{"compound": "a-GaZnO (Ga:Zn = 1:1)", "system": "Ga atom (bonded to 4 O; 3.52 Å from the defect) at an O vacancy holding two H (charge 0; as two H on metals; the missing O was bonded to 2 Ga and 1 Zn; nearest metals Ga at 1.8 Å, Zn at 2.0 Å, Zn at 3.0 Å, Zn at 3.1 Å and Ga at 3.2 Å)", "method": "HSE06 on r²SCAN geometries", "remark": "such values missed their lab check; a learned potential made the glass; includes a lasting rearrangement of the glass; the sign means little, as η is near 1", "⁷¹Ga quadrupole coupling C_Q (eQV_zz/h) [MHz]": 12.5}
{"compound": "a-GaZnO (Ga:Zn = 5:1)", "system": "Ga atom (bonded to 5 O at 1.90 to 2.01 Å), defect-free, melt-quenched sample 8", "method": "r²SCAN with semicore states", "remark": "such values missed their lab check; a learned potential made the glass", "⁷¹Ga quadrupole coupling C_Q (eQV_zz/h) [MHz]": 7.8}
{"compound": "amorphous Ga₂O₃", "system": "Ga atom (bonded to 5 O; to 4 O without the defect; 3.79 Å from the defect) at an O vacancy with one H 3.0 Å away (charge -1; as H on metal; the missing O was bonded to 3 Ga; the metals nearest to the vacant site are Ga at 1.5 Å, Ga at 1.8 Å, Ga at 2.3 Å, Ga at 3.2 Å and Ga at 3.5 Å)", "method": "HSE06 on r²SCAN geometries", "remark": "such values missed their lab check; a learned potential made the glass; metals trap two of the electrons", "⁷¹Ga quadrupole coupling C_Q (eQV_zz/h) [MHz]": 16.7}
{"compound": "a-GaZnO (Ga:Zn = 2:1)", "system": "Ga atom (bonded to 4 O; 3.99 Å from the defect) at an O vacancy holding one H (charge +1; as H on metal; the missing O was bonded to 2 Ga and 1 Zn; nearest metals Ga at 1.7 Å, Zn at 3.0 Å, Ga at 3.0 Å, Ga at 3.2 Å and Ga at 3.5 Å)", "method": "r2SCAN meta-GGA", "remark": "such values missed their lab check; a learned potential made the glass; includes a lasting rearrangement of the glass", "⁷¹Ga quadrupole coupling C_Q (eQV_zz/h) [MHz]": 11.4, "quadrupole asymmetry parameter η": 0.57}
{"compound": "a-InGaO (In:Ga = 1:2)", "system": "Ga atom (bonded to 5 O; 2.39 Å from the defect) at interstitial H (charge +1; as a hydroxyl; nearest metals Ga at 2.4 Å, In at 2.6 Å, In at 2.7 Å, In at 2.9 Å and Ga at 3.1 Å)", "method": "HSE06 on r²SCAN geometries", "remark": "such values missed their lab check; a learned potential made the glass", "⁷¹Ga quadrupole coupling C_Q (eQV_zz/h) [MHz]": -16.2}
{"compound": "amorphous In-Ga-Zn oxide (In:Ga:Zn = 3:2:1)", "system": "Ga atom (bonded to 4 O at 1.81 to 1.90 Å), defect-free, quenched sample 7", "method": "r²SCAN with semicore states", "remark": "such values missed their lab check; a learned potential made the glass; the sign means little, as η is near 1", "⁷¹Ga quadrupole coupling C_Q (eQV_zz/h) [MHz]": 14.0}
{"compound": "a-GaZnO (Ga:Zn = 1:2)", "system": "Ga atom (bonded to 4 O; 1.92 Å from the defect) at an O vacancy (charge +2; the missing O was bonded to 1 Ga and 2 Zn; nearest metals Zn at 1.8 Å, Ga at 1.9 Å, Zn at 2.2 Å, Ga at 3.1 Å and Zn at 3.4 Å)", "method": "HSE06 on r²SCAN geometries", "remark": "such values missed their lab check; a learned potential made the glass; includes a lasting rearrangement of the glass", "⁷¹Ga quadrupole coupling C_Q (eQV_zz/h) [MHz]": -31.1}
{"compound": "amorphous mixed oxide of indium, gallium and zinc in the atomic proportions 1:4:1", "system": "Ga atom (bonded to 4 O; 3.60 Å from the defect) at interstitial H (charge -1; as H on metal; nearest metals Ga at 1.6 Å, Zn at 2.7 Å, Ga at 3.1 Å, Ga at 3.2 Å and Zn at 3.3 Å)", "method": "LAK on r²SCAN geometries", "remark": "such values missed their lab check; a learned potential made the glass; usually not the lowest form at this charge; the sign means little, as η is near 1", "⁷¹Ga quadrupole coupling C_Q (eQV_zz/h) [MHz]": 12.8}
{"compound": "a-InGaO (In:Ga = 1:5)", "system": "Ga atom (bonded to 4 O; 2.31 Å from the defect) at interstitial H (charge +1; as a hydroxyl; nearest metals Ga at 2.3 Å, In at 2.4 Å, Ga at 2.5 Å, In at 2.7 Å and Ga at 2.8 Å)", "method": "LAK on r²SCAN geometries", "remark": "such values missed their lab check; a learned potential made the glass", "⁷¹Ga quadrupole coupling C_Q (eQV_zz/h) [MHz]": 27.1}
{"compound": "amorphous mixed oxide of indium, gallium and zinc in the atomic proportions 1:1:2", "system": "Ga atom (bonded to 4 O at 1.81 to 1.87 Å), defect-free, melt-quenched sample 7", "method": "LAK on r²SCAN geometries", "remark": "such values missed their lab check; a learned potential made the glass", "⁷¹Ga quadrupole coupling C_Q (eQV_zz/h) [MHz]": 18.9}
{"compound": "a-InGaO (In:Ga = 1:1)", "system": "Ga atom (bonded to 4 O; to 5 O without the defect; 2.86 Å from the defect) at interstitial H (charge -1; as H on metal; nearest metals Ga at 1.5 Å, Ga at 2.6 Å, Ga at 2.9 Å, In at 2.9 Å and Ga at 3.0 Å)", "method": "HSE06 on r²SCAN geometries", "remark": "such values missed their lab check; a learned potential made the glass; usually not the lowest form at this charge; includes a lasting rearrangement of the glass", "⁷¹Ga quadrupole coupling C_Q (eQV_zz/h) [MHz]": 14.9}
{"compound": "amorphous In-Ga-Zn oxide (In:Ga:Zn = 2:3:1)", "system": "Ga atom (bonded to 5 O at 1.88 to 2.04 Å), defect-free, quenched sample 5", "method": "r²SCAN with semicore states", "remark": "such values missed their lab check; a learned potential made the glass", "⁷¹Ga quadrupole coupling C_Q (eQV_zz/h) [MHz]": 25.7}
{"compound": "amorphous mixed oxide of indium, gallium and zinc in the atomic proportions 1:3:2", "system": "Ga atom (bonded to 4 O; 3.56 Å from the defect) at interstitial H (charge +1; as a hydroxyl; nearest metals Zn at 2.3 Å, In at 2.6 Å, Ga at 2.8 Å, Zn at 2.9 Å and Ga at 2.9 Å)", "method": "r2SCAN meta-GGA", "remark": "such values missed their lab check; a learned potential made the glass; includes a lasting rearrangement of the glass", "⁷¹Ga quadrupole coupling C_Q (eQV_zz/h) [MHz]": 11.8, "quadrupole asymmetry parameter η": 0.57}
{"compound": "a-InGaO (In:Ga = 2:1)", "system": "Ga atom (bonded to 4 O; 3.60 Å from the defect) at an O vacancy holding one H (charge +1; as H on metal; the missing O was bonded to 4 In; nearest metals In at 2.2 Å, In at 2.2 Å, In at 2.5 Å, In at 2.6 Å and Ga at 3.6 Å)", "method": "LAK on r²SCAN geometries", "remark": "such values missed their lab check; a learned potential made the glass", "⁷¹Ga quadrupole coupling C_Q (eQV_zz/h) [MHz]": 8.5}
{"compound": "amorphous Ga-Zn oxide (Ga:Zn = 1:5)", "system": "Ga atom (bonded to 4 O; 3.21 Å from the defect) at an O vacancy holding one H (charge +1; as H on metal; the missing O was bonded to 1 Ga and 3 Zn; nearest metals Ga at 1.8 Å, Zn at 2.1 Å, Zn at 2.6 Å, Zn at 2.8 Å and Ga at 3.2 Å)", "method": "HSE06 on r²SCAN geometries", "remark": "such values missed their lab check; a learned potential made the glass", "⁷¹Ga quadrupole coupling C_Q (eQV_zz/h) [MHz]": -11.6}
{"compound": "amorphous In-Ga-Zn oxide (In:Ga:Zn = 1:2:1)", "system": "Ga atom (neighbours O at 1.84, 1.89 and 1.91 Å; H at 1.55 Å; nearest metal Zn at 2.95 Å; 1.55 Å from the defect) at an O vacancy holding one H (charge +1; as H on metal; the missing O was bonded to 1 In and 2 Ga; nearest metals Ga at 1.8 Å, Ga at 2.2 Å, In at 3.3 Å, In at 3.4 Å and Ga at 3.5 Å)", "method": "r2SCAN meta-GGA", "remark": "such values missed their lab check; a learned potential made the glass", "⁷¹Ga quadrupole coupling C_Q (eQV_zz/h) [MHz]": -29.0, "quadrupole asymmetry parameter η": 0.18}